OH⁻-mediated Ga–P bond scission in the GaP model cluster Ga(OH)2(H2O)-PH2 in water, 1 further explicit water, etchant at 1 mol/L, hydrolysis by ωB97M-V/C-PCM//B3LYP-D4 (remark: this method missed its lab check; the metal has fewer neighbors than in many solids, so may react far more easily than its film; the metal may hold too few waters; with so few waters the separated reactants lie too high, so the etchant seems too reactive; ωB97M-V's barriers on metals are below measured ones) → Gibbs free energy of activation ΔG‡ at 25 °C for the greatest climb from the reactants or any previously reached minimum 99.9 kJ mol⁻¹, log10 of the Eyring rate constant per bond (s⁻¹) at 25 °C and 1 M etchant -4.7
Cu2O(100) model of the Cu native oxide, with 5.6 bridging OH sites per nm², reaction O-H* + HfCl4 → O-HfCl3* + HCl at a full inhibitor layer of acetylacetone (enol) (bound by Hacac + OH* → C5H7O2* + H2O; 2.8 per nm²), 1.43 nm² cell, gas at 10 Pa by transition-state theory on r2SCAN+rVV10 (remark: not checked against measurements; with estimated vibrations) → log10 of the net rate per site in s⁻¹ at 150 °C, for this reaction in the absence of competing ones -4.9, log10 of the net rate per site in s⁻¹ at 250 °C, for this reaction in the absence of competing ones -4.1, log10 of the net rate per site in s⁻¹ at 350 °C, for this reaction in the absence of competing ones -3.5
adsorbate-free Rh(111), surface Rh atom (bonded to 9 Rh, and to C and Al of the adsorbate; 0.2 Å above the adsorbate-free surface's top heavy atom) beside intact adsorbed AlMe2(OiPr), coverage 1.01 per nm² by r2SCAN on r2SCAN+rVV10 geometries (remark: partly dissociated, with a bond stretched by over 18%; at best metastable, as a reacted form is lower) → ground-state Bader charge of Rh -0.20 e, atoms-in-molecules (AIM) charge on Rh with the core vacancy present and its charge counted -0.27 e
bare α-Al2O3(0001), surface Al atom (bonded to 5 O; 0.7 Å below the adsorbate-free surface's top heavy atom) beside reacted SiF2 (split into Si (on O) and 2 × F (on Al)), coverage 0.73 per nm² by PBEsol ΔSCF on r2SCAN+rVV10 geometries (remark: its lab check passed, but had no case like this; its calibration, in a metal, may not carry over; other products may be lower) → Al 2p3/2 BE (vs. E_vac of the adsorbate-free surface, one-point calibration to experiment) 78.58 eV
amorphous Si3N4 with 4.3 NH2 and 4.3 NH per nm², surface N atom (bonded to 3 Si; 3.7 Å below the adsorbate-free surface's top heavy atom) beside intact adsorbed Zr(NMe2)4, coverage 0.86 per nm² by r2SCAN on r2SCAN+rVV10 geometries (remark: one small patch, and a learned potential made the glass; the surface is metastable, as it has a lower form; partly dissociated, with a bond stretched by over 18%; a bond of the surface opens) → ground-state Bader charge of N -2.29 e, atoms-in-molecules (AIM) charge on N with the core vacancy present and its charge counted -1.72 e
amorphous In2O3, O atom (bonded to 3 In at 2.06 to 2.16 Å), defect-free, quenched sample 3 by LAK on r2SCAN geometries (remark: such values missed their lab check; a learned potential made the glass) → ¹⁷O quadrupolar coupling constant C_Q -4.78 MHz
boron phosphide (BP) [F-43m], undissociated 60° dislocation, Burgers vector 1/2⟨110⟩, line along ⟨110⟩, glide plane (111), core structure: glide set, with a 5/7 ring and a single period, dipole array with cores 16 Å apart by r2SCAN meta-GGA (remark: not checked against measurements; the cell has little or no gap, so it may not be converged) → most acute bond angle at the phosphorus core 89 °, maximum bond angle at the P core 136 °
gas-phase dissociation GaMe2(OSiH3) → GaMe(OSiH3) + CH3 by PBE0-D3(BJ)//ωB97X-D3(BJ) (remark: not checked against measurements) → BDE(0 K) 3.09 eV
Sc_Al substitutional defect at the Σ3 (112)[1-10] symmetric tilt GB in Al3Sc (L1_2), one antisite atom per 1.64 nm² by DFT (PBEsol) (remark: not checked against measurements; the cut leaves faces that lie above the crystal's plain ones) → Rice-Wang change in work of separation per antisite atom, with the antisite atom at its most stable site on either fracture surface (negative = embrittling) -0.06 eV
wurtzite Al0.67Sc0.33N co-doped with Zn (8.33% of cation sites) and Ti (8.33% of cation sites), stress-free, one quasi-random Al24Sc16Ti4Zn4N48 cell, single domain by r2SCAN+rVV10 (remark: not checked against measurements) → C11 291 GPa, C12 154 GPa, C13 136 GPa, C33 167 GPa, C44 97 GPa
adsorbate-free W(110), O atom (in C5MoO5; bonded to C; one of 3 alike) of the adsorbed product of the step Mo(CO)6 → Mo(CO)5* + CO*, coverage 0.88 per nm² by RPBE ΔSCF on r2SCAN+rVV10 geometries (remark: not checked against measurements; the product may have lower forms; a charge-transfer final state, so the main line may lie higher) → O 1s XPS chemical shift (work function of the adsorbate-free surface added) from O bound to C in gas-phase molybdenum hexacarbonyl -2.52 eV
Au2InGa2 [P6_3/mmc] by r2SCAN meta-GGA (remark: not checked against measurements) → open-sheet share of the Fermi surface area 100 %
isolated Cu⁰–Cu⁰ atom pair, lowest electronic state found, classical scattering by the repulsive part of the potential, Cu striking Cu at rest, by laboratory energy by scalar-relativistic r2SCAN (remark: not checked against measurements) → nuclear stopping cross-section εn at an incident energy of 200 eV 345 eV Å², nuclear stopping cross-section εn at an incident energy of 600 eV 650 eV Å², nuclear stopping cross-section εn at an incident energy of 2000 eV 1140 eV Å², nuclear stopping cross-section εn at an incident energy of 6000 eV 1770 eV Å²
reaction PH2(CF3)(g) + e⁻ → PH2⁻(g) + CF3⁺(g) + e⁻ by B2GP-PLYP-D3(BJ)//ωB97X-D3(BJ) (remark: not checked against measurements) → thermodynamic threshold energy at 0 K 10.93 eV
Cl loss from WFCl5⁺ to give WFCl4⁺ in the gas phase by ωB97M-V//ωB97X-D3(BJ) (remark: not checked against measurements) → 0 K dissociation energy 0.54 eV
hydroxylated monoclinic HfO2(-111), with 2.3 terminal OH and 2.3 bridging OH per nm², surface Hf atom (bonded to 6 O, and to I of the adsorbate; 1.6 Å below the adsorbate-free surface's top heavy atom) beside intact adsorbed EtI, coverage 0.76 per nm² by PBEsol ΔSCF on r2SCAN+rVV10 geometries (remark: its lab check passed, but had no case like this; its calibration, in a metal, may not carry over; less sure for a transition metal in a compound) → Hf 4f7/2 BE (vs. E_vac of the adsorbate-free surface, one-point calibration to experiment) 21.18 eV
arsenic selenide (As2Se3) [C2/m], interstitial silicon (Si_i) by r2SCAN+rVV10 → minimum Si–Se interatomic distance in charge state +4 2.27 Å, minimum Si–Se interatomic distance in charge state +2 2.22 Å, minimum Si–Se interatomic distance in charge state +1 2.24 Å, minimum Si–Se interatomic distance in charge state 0 2.25 Å
Ru2Si [Pnma], 0.2 at.% excess Ru by r2SCAN + transition-state theory with r2SCAN vibrations (remark: this method missed its lab check on diffusion in compounds; a lower path may exist) → activation energy for net-transport (non-tracer) diffusion of whole formula units along the a axis at 300 °C 4.64 eV, lg(D∥a/(cm²/s)) for net, non-tracer transport of complete formula units, T = 100 °C -59.4, lg(D∥a/(cm²/s)) for net, non-tracer transport of complete formula units, T = 300 °C -38.1, lg(D∥a/(cm²/s)) for net, non-tracer transport of complete formula units, T = 400 °C -32.0, frequency factor D0 for net diffusion of complete formula units along [100], not tracer diffusion 500 cm²/s, activation volume for net-transport (non-tracer) diffusion of whole formula units along the a axis 0.53 atomic volumes
InGaZnO4 quenched into the amorphous state at 3 K ps⁻¹, O atom (neighbours Zn at 1.95 Å (which has 3 O), Zn at 1.95 Å (4 O), Zn at 2.09 Å (5 O), In at 2.10 Å (5 O); 2.7 Å from the defect) at an O vacancy holding two H (charge 0; as two H on metals; the missing O was bonded to 1 In, 1 Ga and 1 Zn; nearest metals Zn at 2.1 Å, In at 2.1 Å, Zn at 2.7 Å, Ga at 3.0 Å and Ga at 3.1 Å) by HSE06 ΔSCF on r2SCAN geometries (remark: not checked against measurements; a learned potential made the glass) → O 1s XPS binding energy shift vs. the mean over O atoms in the defect-free film -0.63 eV
EtCOOH adsorbed on Si(100)-(2×1), with one H on each dimer atom, coverage 0.85 per nm², intact by r2SCAN+rVV10 (remark: at best metastable, as a reacted form is lower in r2SCAN+rVV10) → shortest intermolecular-type (nonbonded) H···H distance, adsorbed species to surface 2.11 Å, largest Δd(C-O) on adsorption -0.010 Å
amorphous HfO2 on amorphous Al2O3, Hf atom (bonded to 5 O at 2.01 to 2.26 Å; 2.0 Å from the defect's centre; 2.1 Å into the amorphous HfO2 from the interface) at an O vacancy (charge +1; spin moment 1 μB; 3.1 Å into the amorphous HfO2 from the interface) in a stack by r2SCAN ΔSCF on HSE06 geometries (remark: atoms' shifts narrowly missed their lab check; one small model of the interface; the mean of any spin-split line; the frozen core made Hf's shifts 21% too large in test molecules) → ΔBE (Hf 4f, same atom, with defect minus without) 0.19 eV
gaseous ZrCl3(OAc)⁻, doublet, anion of: (acetato)trichlorozirconium by ωB97X-D3(BJ) → Hirshfeld partial charge on zirconium 0.41 e, minimum Hirshfeld atomic charge q(Cl) -0.37 e, most positive Hirshfeld charge on a single Cl atom -0.33 e, Hirshfeld charge on the acetato ligand -0.38 e, spin population (Hirshfeld) of the zirconium atom 0.81, minimum stockholder (Hirshfeld) spin population at an individual Cl atom 0.02
aluminium phosphide (AlP) [F-43m], substitutional Te on the P site at the (111) intrinsic stacking fault, charge +1 by PBEsol on rescaled r2SCAN geometries (VASP) (remark: not checked against measurements; uncertain by about 0.005 eV from the potential step across the fault) → dopant segregation energy at the site closest to the fault plane, taken from the side of the polar fault with the lower dopant energy, negative values meaning segregation is favored 0.037 eV, dopant segregation energy at the most favorable site near the fault, taken from the side of the polar fault with the lower dopant energy, negative values meaning segregation is favored -0.013 eV
SrAu3In3 [Pmmn], r2SCAN structure, axes a < b < c by DFT (PBEsol) → ρλ along the a axis at constant λ 14.1 ×10⁻¹⁶ Ω m², ρ₀λ product along b (constant mean free path approximation) 18.1 ×10⁻¹⁶ Ω m², ρ₀λ product along c (constant mean free path approximation) 23.0 ×10⁻¹⁶ Ω m², constant-mean-free-path ρλ (harmonic mean over the three principal axes) 17.7 ×10⁻¹⁶ Ω m²
product complex (PC) for the abstraction SiH3N(CH3)2(g) + O(g) → SiH2N(CH3)2(g) + OH(g), triplet by PBE0-D3(BJ)//ωB97X-D3(BJ) (remark: not checked against measurements) → enthalpy relative to the separated reactants at 298 K -88.5 kJ mol⁻¹
a-GaZnO (Ga:Zn = 5:1), Ga atom (neighbours O at 1.86, 1.89, 1.93, 1.98 and 2.14 Å; nearest metal Ga at 2.73 Å; 2.39 Å from the defect) at an O vacancy holding two H (charge +1; as two H on metals; the missing O was bonded to 2 Ga and 2 Zn; nearest metals Ga at 2.0 Å, Zn at 2.0 Å, Zn at 2.3 Å, Ga at 2.4 Å and Ga at 3.3 Å) by LAK on r2SCAN geometries (remark: a learned potential made the glass; the isotropic part lacks core polarization; this form is never the stable one in HSE06) → isotropic hyperfine parameter for ⁶⁹Ga -63.0 MHz, ⁶⁹Ga hyperfine tensor eigenvalue closest to zero -61.4 MHz, ⁶⁹Ga HFC tensor principal value of intermediate magnitude -62.3 MHz, largest-magnitude principal value of the ⁶⁹Ga hyperfine tensor -65.3 MHz
(0001)-oriented wurtzite GaN between short-circuited carbon-terminated TaC(111) electrodes, 8 cation planes thick, rock-salt TaC strained to fit the film, single domain by RPBE on r2SCAN+rVV10 geometries (remark: not checked against measurements; an interface reacted) → out-of-plane electric field in the film (negative when opposite to the polarization) 4.5 MV/cm
clean ruthenium (0001) surface, reaction [C6H5N]H* + Hf(NEtMe)4 → [C6H5N]Hf(NEtMe)3* + HNEtMe (Hf(NEtMe)4 = tetrakis(ethylmethylamido)hafnium) at a full inhibitor layer of aniline (bound by aniline → C6H6N* + ½ H2; 1.9 per nm²), 1.57 nm² cell, gas at 10 Pa by transition-state theory on r2SCAN+rVV10 (remark: not checked against measurements; with estimated vibrations) → log10 of the net rate per site in s⁻¹ at 150 °C, for this reaction in the absence of competing ones 2.0, log10 of the net rate per site in s⁻¹ at 250 °C, for this reaction in the absence of competing ones 0.3, log10 of the net rate per site in s⁻¹ at 350 °C, for this reaction in the absence of competing ones -0.9
dissociation of adsorbed cyclo[CH(SiCl)CHCHCHCH] into adsorbed Cp and SiCl on the Si-terminated TiSi(210) surface (lattice parameters b < c < a) by rev-vdW-DF2 (remark: not checked against measurements) → reaction energy for separately adsorbed reactants and products -0.24 eV
N on O's site in amorphous In-Ga-Zn oxide (In:Ga:Zn = 2:2:1), mean over sites by HISS (remark: a learned potential made the glass; not checked against measurements, and a related check on crystals missed; a single hole may be bound too weakly) → effective U of the defect 0.52 eV
rutile TiO2 supercell (8 formula units) with 1 Zn substituting for Ti and 2 F for O, lowest arrangement found, stress-free, space group C2/m by r2SCAN+rVV10 (remark: not checked against measurements) → theoretical E_gap 2.53 eV
reaction Co(acac)3(g) + SiCl4(g) + 7/2 H2(g) → CoSi(s) + 6 C2H4(g) + 3 CO2(g) + 4 HCl(g), acac: acetylacetonate by ωB97M(2) with measured sublimation enthalpies and rev-vdW-DF2's formation energy of the solid (remark: the same calculation in ωB97M-V missed its lab check) → reaction enthalpy at 298 K 5.58 eV